Calculated properties

GaZnHf₄C₂ [No. 187] was studied in SevenNet-0 (machine-learned potential), where its B0 equals 119 GPa.

Cd₃Co₂Ni [No. 123] was studied in DFT (PBEsol), where its computed VBM–CBM gap equals 0.0 eV.

Al₂In₂PSb₃ [No. 25] was studied in MS1, where its directionally averaged hole effective mass (harmonic mean) equals 0.320 mₑ.

SnGe3O8 [Cmmm] was studied in DFT (PBEsol) (remark: without LO-TO splitting), where its top zone-centre optical mode equals 804 cm^-1.

Within MS0, Mg2SiO4 [Cmc21] (+2.4% biaxial strain in the (001) plane) is found to have a computed VBM–CBM gap of 5.2 eV. Measurements on unstrained Mg2SiO4 (forsterite, Pnma) find a band gap of 8.4 eV (single crystal).

Pb2CdSnS4 [R-3m] was studied in rSCAN (remark: doubtful: it includes the strain energy of another functional's geometry), where its formation energy per atom equals -0.6 eV/atom.

Cu₂SiSe₃ [No. 44] was studied in r2SCAN meta-GGA, where its volumetric mass density equals 5.239 g/cm3, its average nearest-neighbour interatomic distance equals 2.327 Å, its cell length a equals 3.888 Å, its lattice constant b equals 11.55 Å, its unit-cell edge length c equals 5.536 Å and its Se-site bond length averaged over the 4 nearest neighbours equals 2.380 Å. Experimentally, Cu2SiSe3 (β, monoclinic, Cc) has a density of 5.15 g/cm³.

Within SG4, Cu₂HfSc₃ [No. 123] is found to have an average volume per atom of 19 Å^3/atom.

Within r2SCAN meta-GGA, Au₄Mg₂SeS₇ [No. 1] is found to have an average electron effective mass of 1.33 mₑ.

1T-TaS₂ [No. 164] was studied in r2SCAN+D3(BJ), where its DOS near EF (about ±0.2 eV) equals 0.505 states/eV per atom and its average band velocity magnitude at EF equals 5.318 10⁵ m/s.

HgMg₃Te₄ [No. 215] (at a pressure of 4 GPa) was studied in PET-OMat-S (machine-learned potential) (remark: without LO-TO splitting), where its top zone-centre optical mode equals 288 cm^-1.

InCdAgS₃ [No. 8] was studied in HISS+SOC, where its average electron effective mass equals 0.19 mₑ.